crystal, method, mean atomic volume [A^3/atom]
rutile PtO2, r²SCAN, 10.9